First-principles data

We ran r²SCAN+rVV10 on triclinic C9H10HoNO9 (P-1) and found that its electron band mass is 18.00 mₑ.
When monoclinic Ca2 Ce1 F8 (C2/m) is calculated with r²SCAN, the electron band mass is 16.00 mₑ.
When monoclinic Ce1 O9 Pu2 Rb3 (Cm) is calculated with r²SCAN, the electron band mass is 15.00 mₑ.
We ran r²SCAN on alpha-BaCaAlF7 and found that its electron band mass is 0.55 mₑ.
When tetragonal As1 Ba1 Bi1 Ca2 (P4mm) is calculated with r²SCAN+rVV10, the electron band mass is 0.26 mₑ.
When BaWO2F4 (P2/c) is calculated with r²SCAN, the electron band mass is 28.00 mₑ.
When monoclinic Cu1 K1 S3 Ti1 (P21/m) is calculated with r²SCAN, the electron band mass is 1.30 mₑ.
When BaCaPCl (R3m) is calculated with r²SCAN+rVV10, the electron band mass is 0.50 mₑ.